HfCu₂Ni (Pmn2₁)
functional: HISS
remark: doubtful: it includes the strain energy of another functional's geometry
mixing energy relative to HfNi₃ and HfCu₃ in the Pmmn structure: -7.366 meV/atom

Hf₂CuNi₅ (Pmm2)
functional: PET-OMat-S (machine-learned potential)
mixing energy relative to HfNi₃ and HfCu₃ in the Pmmn structure: -5.585 meV/atom